{"compound": "CuLaMgAsP", "space_group": "#8", "method": "WC", "remark": "doubtful: it includes the strain energy of another functional's geometry", "formation energy referenced to the P3m1 phases of MgLaCuP₂ and MgLaCuAs₂ [meV/atom]": 5.239}